First-principles data

With PBEsol, we obtain for Ru2GeSi (P21) a volume of 13.5 Å³/atom.
Calculations on the V(Pd)^0 defect (site 1 of 2) in Pd3Cu (I4/mmm) (supercell size: 32 atoms) with PBEsol yield a mean outward shift of the defect site's first shell of neighbours of -0.042 Å and a largest shift of a host atom of 0.081 Å.
Calculations on the Cd(Cu) defect (site 2 of 2) in Cu3TeS3Cl (Cm) (16.7% Cd doping, -1.6% biaxial strain in the (10-10) plane) with LDA yield a theoretical gap between filled and empty levels of 0.000 eV.
With PBE, we obtain for the (100) surface of HfZrCN (Pmn21) (t_film = 6.4 Å) a surface energy of 2.65 J/m2.
Calculations on the (0001) surface of WCoAl (P3112) (t_film = 4.3 Å) with EAM (force field) yield a surface energy of 1.47 J/m2.
Calculations on Ta2NbW3C5 (P1) with r²SCAN yield a volume of 11.6 Å³/atom.
Calculations on a sheet of α-MgCl2 (R-3m) (1 layer) with LDA yield an ionization energy of 8.85 eV.
With r²SCAN+rVV10, we obtain for the (11-20) surface of ZnHgTe2 (R3m) (6.8 Å film) a surface energy of 0.33 J/m2.
Calculations on a sheet of SnGeSe4 (P2/m) (1 layer) with PBE+D3(BJ) yield an energy of formation of -0.15 eV/atom.
Calculations on the P(As)^0 defect (site 2 of 3) in GaAl5P3As3 (P3m1) (supercell size: 48 atoms) with r²SCAN yield a mean outward shift of the defect site's first shell of neighbours of -0.056 Å and a largest shift of a host atom of 0.075 Å.
With SevenNet-l3i5 (machine-learned potential), we obtain for gamma-CuI an energy of formation of -0.25 eV/atom. As measured, it has a formation enthalpy of -67.8 kJ/mol, or -0.351 eV/atom (marshite, 298 K).
Calculations on the Hf(Zr) defect (site 1 of 3) in Zr5TiN6 (Pmmm) (on 1 of 10 sublattice sites) with PBE yield a density of states within about 0.4 eV of the Fermi level of 0.354 states/eV per atom.